Simulation summary

cubic TiNH (F-43m, No. 216), +3% [001]/[110] shear strain / HSE03 / lowest optical-branch frequency at the BZ center (negative for an imaginary mode) 197.6 1/cm
tetragonal Ti$_3$ReNi$_2$ (P4/mmm, No. 123) / hybrid DFT (HSE06) / lowest optical-branch frequency at the BZ center (negative for an imaginary mode) 100.8 1/cm
AlHf2Ti (P4/mmm) / hybrid DFT (HSE06) / lowest optical-branch frequency at the BZ center (negative for an imaginary mode) 93.02 1/cm
L12 NbCo3 (Pm-3m) / WC / lowest optical-branch frequency at the BZ center (negative for an imaginary mode) 190.8 1/cm
hexagonal ordered W$_{0.25}$Mo$_{0.75}$Se$_2$ (P-6m2, No. 187), uniaxially strained by -1.5% along [11-20] / GFN1-xTB (tight binding) (remark: doubtful: it relaxed to a cell whose proportions differ from the given one's by over 8%) / lowest optical-branch frequency at the BZ center (negative for an imaginary mode) 12.64 1/cm
tetragonal ScNbMn$_2$ (P4/mmm, No. 123) / DFT (PBEsol) / lowest optical-branch frequency at the BZ center (negative for an imaginary mode) 131.9 1/cm
rhombohedral AgTaCl$_6$ (R-3, No. 148) / DFT (PBEsol) / lowest optical-branch frequency at the BZ center (negative for an imaginary mode) 46.92 1/cm / mean electronic dielectric constant ε$_∞$ 5.196 / static refractive index n(0) averaged over directions 2.280
triclinic BaAg$_2$SiS$_3$Se (P1, No. 1) / DFT (r2SCAN) / lowest optical-branch frequency at the BZ center (negative for an imaginary mode) 38.66 1/cm / mean electronic dielectric constant ε$_∞$ 5.816 / static refractive index n(0) averaged over directions 2.412
trigonal ZrSn$_2$S$_3$Se$_3$ (P3m1, No. 156), (0001) biaxial strain, ε = +1% / r²SCAN+D3(BJ) / lowest optical-branch frequency at the BZ center (negative for an imaginary mode) 19.98 1/cm
tetragonal Ga$_4$Al$_2$P$_3$As$_3$ (P-4m2, No. 115), uniaxially strained by +4.5% along [100] / r²SCAN+D4 / lowest optical-branch frequency at the BZ center (negative for an imaginary mode) 62.28 1/cm
cubic LiCo$_2$Si (Fm-3m, No. 225), with the lattice vectors of MnCo$_2$Si / MACE-MPA-0 (machine-learned potential) / lowest optical-branch frequency at the BZ center (negative for an imaginary mode) 182.0 1/cm
CsLaTl2I6 (R3), on the lattice of RbLaTl2I6 / DFT (PBEsol) / lowest optical-branch frequency at the BZ center (negative for an imaginary mode) 21.61 1/cm
monoclinic Tl$_3$In$_2$Cl$_2$Br$_3$ (Cm, No. 8), (001) biaxial strain, ε = -2.4% / DFT (PBEsol) / lowest optical-branch frequency at the BZ center (negative for an imaginary mode) 26.54 1/cm
VCr3 (Fm-3m) / DFT (PBEsol) / lowest optical-branch frequency at the BZ center (negative for an imaginary mode) 297.2 1/cm
tetragonal Ge$_5$SSe$_3$Te (I4mm, No. 107) / PET-OMAD-S (machine-learned potential) / lowest optical-branch frequency at the BZ center (negative for an imaginary mode) -101.9 1/cm
tetragonal Mg$_4$Mn$_4$Si$_3$Ge (I4mm, No. 107), uniaxially strained by +1% along [110] / PET-OMat-S (machine-learned potential) (remark: not the ground state) / lowest optical-branch frequency at the BZ center (negative for an imaginary mode) 113.6 1/cm